When the band of the symmetric Si-Cl stretch of Cl bonded to Si (one mode per cell) at the reacting site after the step O-SiMe3* + Si2Cl6 → O-Si(SiCl3)Cl2* + SiMe3Cl (earlier: SiMe3(NMe2) binds at O-H and loses NMe2 as HNMe2; SiCl3 = trichlorosilyl) on α-cristobalite SiO2(101) with 4.9 single silanols per nm² (1.6 nm² cell) is calculated with r²SCAN+rVV10 (remark: not checked against measurements; the product may have lower forms; less sure, as it couples to atoms that were held), the per-cell infrared absorption intensity for light polarized normal to the surface is 0.8 km/mol.